gas-phase dissociative electron attachment e⁻ + AuCl(CNMe) → AuCl + CNMe⁻ (as loosely held pieces), CNMe: methyl isocyanide by B2GP-PLYP-D3(BJ)//ωB97X-D3(BJ) (remark: not checked against measurements) → thermodynamic threshold energy at 0 K 3.15 eV